[DD-RSH-CAM] MgZnSe₂ in P-4m2, point defect Y(Mg), chemically ordered alloy (remark: a charge may not be stable; a further charge may be stable; this method missed its lab check): lower end of the stable charge-state range = -1 e
[ωB97M-V/SMD//B3LYP-D4] reaction of the HF₂⁻ ion with SiH(GeH₃)(OH)-H (a cluster model of SiGe) in water that breaks the Si-H bond, 3 additional explicit water molecules, 1 M etchant, associative mechanism (remark: this method missed its lab check; the change with temperature is unreliable): largest free energy barrier at 80 °C measured from the reactants or any preceding minimum = 67.9 kJ mol⁻¹, base-10 logarithm of the per-bond Eyring rate in s⁻¹ at 80 °C and an etchant concentration of 1 mol L⁻¹ = 2.8
[PBEsol on r2SCAN geometries] trimolybdenum silicide (Mo₃Si) in Pm-3n, Re dissolved, chemical-potential range limited by precipitation of the pure elements or by vacancies forming spontaneously, without other compounds as competing phases (remark: not checked against measurements): equilibrium interstitial diffusion activation energy Q in the Mo-rich limit, measured from its lowest-energy site = 8.41 eV, equilibrium interstitial diffusion activation energy Q in the Si-rich limit, measured from its lowest-energy site = 8.91 eV
[PBEsol ΔSCF on r2SCAN geometries] gallium(III) phosphide (GaP), Hᵢ–N(P) complex, charge -1, atom: Ga with 1 H at 1.78 Å, 1 N at 2.08 Å and 3 P at 2.41 to 2.55 Å, 1.8 Å from the defect (remark: such values missed their lab check, which had only other elements; one k-point can split like atoms by about 0.3 eV): Ga 2p binding energy shift with respect to the pristine bulk = -0.40 eV
[DD-PBE0 on HSE06 geometries] h-BN in P63/mmc, Mg on B's site next to O on N's site, at the measured lattice, charge +1, spin 1/2, about Cs symmetry, nucleus: N with 3 B at 1.44 to 1.45 Å, 2.43 Å from the atom with the most spin, mean of 2 alike, the lower in isotropic coupling's size of 2 such (remark: the sign means little, as η is near 1): ¹⁴N quadrupole coupling constant e²qQ/h = 0.17 MHz
[r2SCAN+rVV10] GeH4 adsorbed on aminated monoclinic HfO2(001), with 3.8 bridging NH2 and 3.8 bridging OH per nm², coverage 0.95 per nm², intact (remark: not checked against measurements; the surface is metastable, as it has a lower form): binding energy to the surface (negative if bound) = -0.33 eV
[LAK on r2SCAN geometries] amorphous oxide of In and Zn in the atomic ratio 5:1, O atom (bonded to 2 In and 2 Zn; 3.35 Å from the defect) at an O vacancy (charge +2; the missing O was bonded to 2 In and 2 Zn; nearest metals Zn at 2.3 Å, In at 2.4 Å, In at 2.4 Å, Zn at 2.7 Å and In at 3.8 Å) (remark: such values missed their lab check; a learned potential made the glass): electric quadrupole coupling constant C_Q of the O-17 nucleus = -2.05 MHz
[LAK on r2SCAN geometries] amorphous oxide of Ga and Zn in the atomic ratio 1:5, Zn atom (bonded to 4 O; 2.57 Å from the defect) at interstitial H (charge -1; as a hydroxyl; nearest metals Zn at 2.3 Å, Zn at 2.3 Å, Zn at 2.4 Å, Zn at 2.6 Å and Zn at 2.9 Å) (remark: such values missed their lab check; a learned potential made the glass; it may ionize in a larger cell; metals trap two of the electrons, and in HSE06 such forms are almost never as stable as charge +1; includes a lasting rearrangement of the glass): ⁶⁷Zn C_Q = 11.6 MHz
[PBEsol ΔSCF on r2SCAN+rVV10 geometries] bare (111)-oriented aluminum surface, surface Al atom (bonded to H and 8 Al; 0.3 Å above the adsorbate-free surface's top heavy atom) beside the adsorbed product of the step SiH4 → SiH3* + H*, areal coverage of 0.91 per square nanometer (remark: its lab check passed, but had no case like this; the product may have lower forms): Al 2p3/2 binding energy (referenced to the Fermi level, calibrated to one measured line) = 72.49 eV, Al 2p3/2 binding energy shift relative to the substrate peak = -0.16 eV
[LAK on r2SCAN geometries] β-Ga₂O₃ (C2/m) containing Nb_Ga defects at 6.3×10²⁰ cm⁻³ (1.67% of all Ga sites), dopants: neutral and periodic, site neighbors: 6 O, lattice: undoped r2SCAN, site symmetry: m, SOC: off (remark: not checked against measurements; dopant states pin the Fermi level, so the carrier count is an estimate): scattering potential of the dopant for conduction electrons (product of cell volume and r.m.s. matrix element, wave vector change 0.56 Å⁻¹, 0.92 eV from the band edge) = 14 eV Å³
[PBEsol on r2SCAN+rVV10 geometries] Ruddlesden-Popper Sr₄Ti₃O₁₀ with 2 Sr replaced by Ba per 2 formula units, lowest arrangement found, stress-free, space group Cm, the ideal Ruddlesden-Popper cell's axes a ≤ b (remark: not checked against measurements): a-axis Born effective charge averaged over the Sr atoms = 2.43 e, bb component of the Born effective charge tensor averaged over Sr sites = 2.43 e, mean Sr Born charge Z* parallel to the c axis = 2.83 e, a-axis Born effective charge averaged over the Ba atoms = 2.82 e, bb component of the Born effective charge tensor averaged over Ba sites = 2.82 e, mean Ba Born charge Z* parallel to the c axis = 2.38 e
[PBEsol on HSE06 geometries] 4H-SiC in P63mc, C on Si's site next to Ti on Si's site, 4H polytype, charge -1, spin 1/2, on the quasi-cubic site of Si and the quasi-cubic site of Si, about C1 symmetry, nucleus: Si with 4 C at 1.83 to 1.90 Å, 3.15 Å from the atom with the most spin (remark: rough, as it's sensitive to the k-mesh; the isotropic part lacks core polarization): isotropic hyperfine constant a(²⁹Si) = -52.7 MHz, ²⁹Si anisotropic hyperfine parameter b (with A∥ = a + 2b) = -1.19 MHz
[LC-ωPBE-D3(BJ)/SMD//B3LYP-D4 with no outer waters] aqueous conversion of [Cu(C6H5N3)2(H2O)]⁺ (T-shaped, singlet, ligand bound by 2 ring N, protonated at ring N ×2) to [Cu(C6H5N3)2]⁺ (linear, singlet, ligand bound by 2 ring N, protonated at ring N ×2), balanced by liquid water; ligand, in any protonation state: benzotriazole (remark: not checked against measurements): change in standard Gibbs free energy at 25 °C = -8.3 kJ mol⁻¹
[PBEsol on HSE06 geometries] rutile germania, Ga(Ge)–Al(Ge) complex, charge -1, spin 1/2, about Cs symmetry, nucleus: Al with 6 O at 1.84 to 1.98 Å, part of the defect, 1.98 Å from the atom with the most spin: ²⁷Al quadrupolar coupling constant = -3.50 MHz, Voronoi atomic spin population ρ = -0.005 electrons
[r2SCAN+rVV10] F-adsorbed Au(111) (θ = 4.6 F/nm², initially adsorbate-free surface), removal of one surface atom as Au(g), A = 0.87 nm² per surface cell (remark: not checked against measurements; an upper bound): energy cost of removal at the easiest site found, with any ligands abstracted from the surface = 4.18 eV
[r2SCAN+rVV10] β-Si₃N₄(0001) slab with 6.0 NH₂ and 6.0 NH surface sites per nm², reaction N-SiH2Cl* + N → N-SiHCl* + NH (hydrogen abstraction by a radical; following N-H* + SiH2Cl2 → N-SiH2Cl* + HCl; the grafted Si is bonded to one NH of the surface), lateral cell size 1.50 nm²: calculated thin-slab band gap including surface states before the reaction = 3.97 eV, calculated thin-slab band gap with surface states for the activated complex = 1.55 eV, calculated thin-slab band gap including surface states after the reaction and removal of any gaseous product = 2.15 eV